According to B3LYP-D4/C-PCM, the fourth TS on the aqueous pathway for H3PO4-induced Sn–O bond cleavage in the Sn(OH)3–OSn(OH)3 cluster representing SnO2 (no further explicit waters, etchant at 1 mol/L, a path on which the metal first binds the new group; at this point: Sn-O breaks) has a d(Sn–O) for the bond to the leaving group of 3.178 Å and a magnitude of the imaginary vibrational frequency of 73 cm⁻¹.
At the B3LYP-D4/C-PCM level, the transition state of the aqueous hydrolytic cleavage of Sn-O in Sn(OH)3-OSn(OH)3 (SnO2 model cluster) (6 further explicit waters, in pure water, hydrolysis; at this point: Sn-O breaks) shows a d(Sn–O) for the bond to the leaving group of 3.111 Å and a magnitude of the imaginary vibrational frequency of 99 cm⁻¹.